{"formula": "tetragonal Pt2Sn", "sg": "I4/mmm, tetragonal", "case": "(100) facet, 3.9 Å thick", "xc": "HSEsol", "near-Fermi-level density of states (DOS, window half-width ≈ 0.2 eV) [states/eV per atom]": 0.355}
{"formula": "Ag2Te3", "sg": "Immm", "case": "(010) surface, 4.3 Å film", "xc": "HSE06", "near-Fermi-level density of states (DOS, window half-width ≈ 0.2 eV) [states/eV per atom]": 0.324}
{"formula": "tetragonal Cu2InSc2", "sg": "P4/mbm, tetragonal", "xc": "r²SCAN", "near-Fermi-level density of states (DOS, window half-width ≈ 0.2 eV) [states/eV per atom]": 0.708}
{"formula": "CaIrB", "sg": "C2/m", "case": "(110) surface, 10.9 Å film", "xc": "r²SCAN", "near-Fermi-level density of states (DOS, window half-width ≈ 0.2 eV) [states/eV per atom]": 0.290}
{"formula": "tetragonal Ga6Sr", "sg": "P4/nbm, tetragonal", "case": "(101) facet, 4.8 Å thick", "xc": "r²SCAN", "near-Fermi-level density of states (DOS, window half-width ≈ 0.2 eV) [states/eV per atom]": 0.512}
{"formula": "orthorhombic CoGe2Ni", "sg": "Pmn21, orthorhombic", "case": "(010) facet, 15.9 Å thick", "xc": "PBEsol", "near-Fermi-level density of states (DOS, window half-width ≈ 0.2 eV) [states/eV per atom]": 0.659}
{"formula": "hexagonal CuNbPt", "sg": "P-6m2, hexagonal", "case": "(11-20) facet, 6.5 Å thick", "xc": "PBEsol", "near-Fermi-level density of states (DOS, window half-width ≈ 0.2 eV) [states/eV per atom]": 0.859}
{"formula": "MgFe2", "sg": "P63/mmc", "case": "(10-10) surface, 4.1 Å film", "xc": "r²SCAN", "near-Fermi-level density of states (DOS, window half-width ≈ 0.2 eV) [states/eV per atom]": 0.804, "spin polarization ratio near the Fermi energy [%]": -63.48, "highest spin moment of any atom [Bohr magnetons]": 3.014}
{"formula": "Pd2Ta", "case": "slab cut parallel to the (001) plane, thickness ≈ 12 Å, Ag substituted for the outermost Pd", "xc": "HSE06", "near-Fermi-level density of states (DOS, window half-width ≈ 0.2 eV) [states/eV per atom]": 0.815}
{"formula": "tetragonal GeSc2", "sg": "P4/nmm, tetragonal", "case": "(101) facet, 10.6 Å thick", "xc": "r²SCAN", "near-Fermi-level density of states (DOS, window half-width ≈ 0.2 eV) [states/eV per atom]": 1.171}
{"formula": "tetragonal CoFe2Ni2Pt", "sg": "P4mm, tetragonal", "case": "(110) facet, 5.5 Å thick", "xc": "HISS", "near-Fermi-level density of states (DOS, window half-width ≈ 0.2 eV) [states/eV per atom]": 0.223, "highest spin moment of any atom [Bohr magnetons]": 3.373}
{"formula": "bcc Ta", "xc": "HSEsol", "near-Fermi-level density of states (DOS, window half-width ≈ 0.2 eV) [states/eV per atom]": 1.061, "mean carrier speed at the Fermi energy [10⁵ m/s]": 7.160}
{"formula": "rhombohedral Pd3Sn4", "sg": "R-3m, rhombohedral", "case": "(10-11) facet, 11.0 Å thick", "xc": "mTASK", "near-Fermi-level density of states (DOS, window half-width ≈ 0.2 eV) [states/eV per atom]": 0.363}
{"formula": "Mg3Ge2", "sg": "P43212", "case": "(100) surface, 8.0 Å film", "xc": "r²SCAN", "near-Fermi-level density of states (DOS, window half-width ≈ 0.2 eV) [states/eV per atom]": 0.142}
{"formula": "tetragonal BaSi2Zn2", "sg": "I4/mmm, tetragonal", "case": "(100) facet, 8.9 Å thick", "xc": "BEEF-vdW", "near-Fermi-level density of states (DOS, window half-width ≈ 0.2 eV) [states/eV per atom]": 0.295}
{"formula": "ZrNiBi", "sg": "Cmcm", "xc": "rVV10", "near-Fermi-level density of states (DOS, window half-width ≈ 0.2 eV) [states/eV per atom]": 0.642}
{"formula": "rhombohedral C4VWZr2", "sg": "R3m, rhombohedral", "case": "(11-20) facet, 6.3 Å thick", "xc": "HSE06", "near-Fermi-level density of states (DOS, window half-width ≈ 0.2 eV) [states/eV per atom]": 0.281}
{"formula": "orthorhombic SnZr3", "sg": "Cmcm, orthorhombic", "case": "(001) facet, 7.7 Å thick", "xc": "r²SCAN", "near-Fermi-level density of states (DOS, window half-width ≈ 0.2 eV) [states/eV per atom]": 1.282}
{"formula": "Y4ScCu5", "sg": "P4/mmm", "xc": "PBEsol", "near-Fermi-level density of states (DOS, window half-width ≈ 0.2 eV) [states/eV per atom]": 0.614}
{"formula": "tetragonal In2Ir2La", "sg": "I4/mmm, tetragonal", "case": "(100) facet, 8.6 Å thick", "xc": "PBEsol", "near-Fermi-level density of states (DOS, window half-width ≈ 0.2 eV) [states/eV per atom]": 0.658}
{"formula": "tetragonal Au2BiCu2Sn", "sg": "I4mm, tetragonal", "xc": "r²SCAN", "near-Fermi-level density of states (DOS, window half-width ≈ 0.2 eV) [states/eV per atom]": 0.301}
{"formula": "Nb2Ni6Ta5", "case": "slab cut parallel to the (10-11) plane, ca. 8 Å thick, in the ordered crystal's own setting, outermost Nb sites occupied by Ti", "xc": "HSE06", "near-Fermi-level density of states (DOS, window half-width ≈ 0.2 eV) [states/eV per atom]": 0.552, "spin polarization ratio near the Fermi energy [%]": 2.35, "highest spin moment of any atom [Bohr magnetons]": 1.319}
{"formula": "cubic Ag3In8Zn", "sg": "Pm-3m, cubic", "case": "(111) facet, 11.3 Å thick", "xc": "TASK", "remark": "doubtful", "near-Fermi-level density of states (DOS, window half-width ≈ 0.2 eV) [states/eV per atom]": 0.401}
{"formula": "tetragonal AgAuInPd", "sg": "I-4m2, tetragonal", "case": "(100) facet, 10.4 Å thick", "xc": "r²SCAN+SOC", "remark": "doubtful", "near-Fermi-level density of states (DOS, window half-width ≈ 0.2 eV) [states/eV per atom]": 0.359}
{"formula": "ScZn3Zr", "case": "slab cut parallel to the (010) plane, thickness t ≈ 13 Å (ordered-cell indices)", "xc": "PBEsol+SOC", "near-Fermi-level density of states (DOS, window half-width ≈ 0.2 eV) [states/eV per atom]": 0.901}
{"formula": "tetragonal Pt8Ta", "sg": "I4/mmm, tetragonal", "case": "(110) facet, 17.7 Å thick", "xc": "HSE06", "near-Fermi-level density of states (DOS, window half-width ≈ 0.2 eV) [states/eV per atom]": 0.708}
{"formula": "Rh5Zn", "sg": "P4/mmm", "case": "(101) surface, 13.1 Å film", "xc": "PBEsol", "near-Fermi-level density of states (DOS, window half-width ≈ 0.2 eV) [states/eV per atom]": 1.395}
{"formula": "rhombohedral CHf2Sn", "sg": "R3m, rhombohedral", "case": "(11-20) facet, 8.2 Å thick", "xc": "LDA", "near-Fermi-level density of states (DOS, window half-width ≈ 0.2 eV) [states/eV per atom]": 0.472}
{"formula": "trigonal SSb2Sc3", "sg": "P-3m1, trigonal", "case": "(11-20) facet, 3.9 Å thick", "xc": "HSE06", "near-Fermi-level density of states (DOS, window half-width ≈ 0.2 eV) [states/eV per atom]": 0.430}
{"formula": "rhombohedral AgTe6Ti3", "sg": "R-3, rhombohedral", "case": "(10-10) facet, 7.6 Å thick", "xc": "r²SCAN", "near-Fermi-level density of states (DOS, window half-width ≈ 0.2 eV) [states/eV per atom]": 0.663}
{"formula": "Fe2Co3Ni2", "sg": "C2/m", "case": "(100) surface, 3.8 Å film", "xc": "TM", "near-Fermi-level density of states (DOS, window half-width ≈ 0.2 eV) [states/eV per atom]": 0.957, "spin polarization ratio near the Fermi energy [%]": -64.38, "highest spin moment of any atom [Bohr magnetons]": 3.038}
{"formula": "orthorhombic PtV2", "sg": "Fmmm, orthorhombic", "case": "(001) facet, 17.6 Å thick", "xc": "LDA (VWN)", "near-Fermi-level density of states (DOS, window half-width ≈ 0.2 eV) [states/eV per atom]": 1.375}